DFT results

| Crystal | System | Theory | Bader charge on O in the ground state [e] | Final-state partial charge on O from Bader analysis, including the charge of the core hole [e] | ΔN_Bader of the adsorbate (core-hole state minus ground state, overestimates charge transfer) |
|---|---|---|---|---|---|
| hydroxylated monoclinic HfO2(001), with 7.6 bridging OH per nm² | O atom (bonded to Mo; accepting an H bond from O) of intact adsorbed MoO2Cl2, coverage 0.95 per nm² | r²SCAN on r²SCAN+rVV10 geometries | -0.77 | -0.51 | 0.31 |